First-principles data

Hf2SnSiO8 [Pm]
functional: MACE-MPA-0+D3(BJ) (machine-learned potential)
average volume per atom: 11.3 Å^3/atom

NiZnS<sub>4</sub>(010) surface [No. 14], 5.7 Å film
functional: LDA
average DOS within approximately ±0.2 eV of the Fermi level: 0.676 states/eV per atom

Hf<sub>3</sub>As<sub>2</sub>S<sub>3</sub> [No. 189]
functional: r2SCAN
average DOS within approximately ±0.4 eV of the Fermi level: 0.130 states/eV per atom

InGa<sub>4</sub>As<sub>5</sub> [No. 82]
functional: SevenNet-0 (machine-learned potential)
ΔE<sub>f</sub>: -0.32 eV atom⁻¹

In<sub>5</sub>GaTe<sub>4</sub>Se<sub>2</sub>, two-dimensional crystal
functional: PBE+rVV10L
calculated energy gap: 1.61 eV

MoAl<sub>2</sub>(010) surface [No. 65], 6.1 Å film
functional: r2SCAN
work function Φ: 4.28 eV

WSeTe [No. 164], two-dimensional crystal, 4 layers
functional: HSE06@PBE
VBM depth below vacuum: 4.30 eV

TiWAsP(010) surface [No. 44], 5.0 Å film
functional: PBEsol
calculated energy gap: 0.00 eV

TiCo<sub>2</sub>NiSi<sub>2</sub> [No. 26]
functional: PBE
average DOS within approximately ±0.4 eV of the Fermi level: 0.686 states/eV per atom

Cd4TeSe3 [P63mc]
functional: PBEsol
formation energy referenced to the P63mc phases of CdTe and CdSe: 7.152 meV/atom

TiSi [Fm-3m], (110) surface, 5.3 Å film
functional: PET-OMAD-S (machine-learned potential)
surface energy σ: 2.10 J m⁻²

LiPt<sub>7</sub> [No. 225]
functional: LDA
average DOS within approximately ±0.4 eV of the Fermi level: 1.028 states/eV per atom

CdZnO<sub>2</sub>(11-20) surface [No. 156], 8.4 Å film
functional: PBEsol
VBM depth below vacuum: 5.78 eV

CsGaTe<sub>2</sub> [No. 15]
functional: PET-OMat-S+D3(BJ) (machine-learned potential)
average volume per atom: 39.7 Å^3/atom

HfSSe [No. 8], two-dimensional crystal, 2 layers
functional: PET-MAD-S 1.6+D3(BJ) (machine-learned potential)
cleaving energy: 0.35 J m⁻²

Ni<sub>3</sub>RuSi<sub>8</sub> [No. 221]
functional: MS2
average DOS within approximately ±0.4 eV of the Fermi level: 0.202 states/eV per atom